amorphous MgSiO3, one Ne atom, at one cell's lowest site, centred 2.7 Å from the nearest atom of the undisturbed glass, closest contact Ne to O 2.83 Å by rev-vdW-DF2 on r2SCAN+rVV10 geometries (remark: not checked against measurements; a learned potential made the glass; bonds of the glass change; counted from a lower form of the glass) => solution energy (relative to the free gas, negative if bound) -0.06 eV
ordered Hf0.5Zr0.5O2 [Pc, monoclinic], magnesium-hydrogen pair (Mg_Hf–H_i), net magnetization 1 μB (q = +2), 0 μB (q = +1), metastable geometry for q = +1 by HISS (remark: the host also self-traps holes; such values missed their lab check) => E_opt (vertical), hole photoionization to the valence band from charge +2 2.61 eV
beta-Ga2O3 [C2/m], Pd on Ga's site, on the Ga site with 6 O neighbours at a mean 2.00 Å, net spin 0 μB at charge +1 and 1 μB at charge 0 by DFT-HSE06 (remark: such values missed their lab check) => ΔE_rel at q = +1, initial geometry q = 0 1.22 eV, S (q = +1, from the q = 0 geometry) 22, effective phonon energy ħΩ in charge state +1, along the +1/0 configuration coordinate 50 meV, ΔE_rel at q = 0, initial geometry q = +1 1.24 eV, S (q = 0, from the q = +1 geometry) 26, effective phonon energy ħΩ in charge state 0, along the +1/0 configuration coordinate 43 meV
amorphous indium-gallium oxide (2:1 In:Ga), In atom (bonded to 6 O; 3.93 Å from the defect) at an O vacancy (charge +2; the missing O was bonded to 2 In and 1 Ga; nearest metals Ga at 2.0 Å, In at 2.2 Å, In at 2.6 Å, In at 3.0 Å and Ga at 3.4 Å) by HSE06 on r2SCAN geometries (remark: such values missed their lab check, which had only other elements; a learned potential made the glass) => C_Q(¹¹⁵In) -151 MHz
amorphous indium-zinc oxide (1:1 In:Zn), O atom (bonded to 1 In and 3 Zn; 3.55 Å from the defect) at interstitial H (charge -1; as H on metal; nearest metals In at 1.8 Å, In at 1.9 Å, Zn at 2.9 Å, Zn at 3.0 Å and Zn at 3.2 Å) by HSE06 on r2SCAN geometries (remark: such values missed their lab check; a learned potential made the glass; usually not the lowest form at this charge) => C_Q(¹⁷O) 2.99 MHz
reaction SiH3-H + OH⁻ in water with N(CH3)4⁺, breaking the Si-H bond, 1 M pre-complexed etchant, +3 explicit H2O, associative route by ωB97M-V/C-PCM//B3LYP-D4 (remark: this method missed its lab check; in ωB97M-V/SMD it lies below a neighboring minimum, so is no barrier from that side) => ΔG‡ for H transfer via TS3 measured from the separated reactants at 25 °C 25.5 kJ mol⁻¹
the reaction Zr(cyclo[C(CH3)CHCCHCH])(CH3O)(MeCp)(CH3)* → Zr(CH3O)(MeCp)(CH3)* + cyclo[C(CH3)CHCCHCH]* on Al-terminated D023-ZrAl3(110) by rev-vdW-DF2 (remark: this method puts whole depositions too far uphill) => energy change of the surface reaction, each species adsorbed on its own -0.04 eV
Al–Sb bond cleavage in AlCl2(H2O)-SbH2 (a cluster model of AlSb) by HCl in aqueous solution, microsolvated by 3 additional H2O, c(preassociated etchant) = 1 mol/L, direct path without an adduct by ωB97M-V/SMD//B3LYP-D4 (remark: this method missed its lab check; the metal has fewer neighbors than in many solids, so may react far more easily than its film; the metal may hold too few waters; ωB97M-V's barriers on metals are below measured ones) => Gibbs free energy barrier at 25 °C (largest rise from the reactants or any preceding minimum) 62.9 kJ mol⁻¹, log10 k (Eyring, per bond, k in s⁻¹, 25 °C, 1 M preassociated etchant) 1.8
alpha-Al2O3 [R-3c], interstitial Ta, charge +1, spin 1, about S6 symmetry, nucleus: O with 4 Al at 1.82 to 1.98 Å, 4.48 Å from the atom with the most spin, mean of 6 alike by DD-PBE0 on HSE06 geometries => isotropic ¹⁷O hyperfine constant A_iso -0.50 MHz, ¹⁷O dipolar hyperfine coupling T (A∥ = a_iso + 2T) -0.16 MHz, eQV_zz/h at the ¹⁷O nucleus 2.20 MHz, atomic spin population (Voronoi partitioning) 0.001 electrons
a shorted capacitor of tetragonal (P4mm) PbZr0.5Ti0.5O3 (001) between Au(001) electrodes, 17 cation planes thick, ending in (Zr,Ti)O2, ordered alloy, fcc Au strained to fit the film, abrupt single-domain model, planes counted from the interface that the polarization points away from by r2SCAN+rVV10 (remark: not checked against measurements) => average Bader charge of the cations in cation plane 13 2.47 e, average Bader charge of the cations in cation plane 14 1.40 e, average Bader charge of the cations in cation plane 15 2.47 e, average Bader charge of the cations in cation plane 16 1.41 e, average Bader charge of the cations in cation plane 17 2.37 e
Ni(111) (clean surface), Mo atom (in ClMoO2; bonded to 2 O and Cl, and to Ni of the surface) of reacted MoO2Cl2 (split into ClMoO2 (on Ni) and Cl (on Ni)), adsorbed at an areal density of 1.20/nm² by r2SCAN on r2SCAN+rVV10 geometries (remark: other products may be lower) => Bader atomic charge q(Mo) in the electronic ground state 1.88 e, q_Bader(Mo) with the core hole (hole charge included) 1.44 e, m_spin at the Mo site (ground state) 0.02 μ_B, μ_spin(Mo) with the core hole 0.83 μ_B, Bader electron gain ΔN of the adsorbate in response to core ionization (overestimates the transferred charge) 1.21
(101)-oriented alpha-cristobalite SiO2 with a silanol number of 4.9 OH/nm2 (all single silanols), reaction O-InMe(dmp)* + NH3 → O-In(NH2)(dmp)* + CH4 (co-reactant's ligand exchange; following O-H* + InMe2(dmp) → O-InMe(dmp)* + CH4; the grafted In is bonded to one O of the surface; dmp = 3-dimethylaminopropyl), cell area 1.63 nm² by HSE06-D3(BJ)//r2SCAN+rVV10 with a ωB97M-V cluster correction (remark: r2SCAN+rVV10 missed its lab check on barriers; a higher saddle may lie on the way) => activation energy from the adsorbed state 1.41 eV, ΔE‡ relative to separated reactants 0.76 eV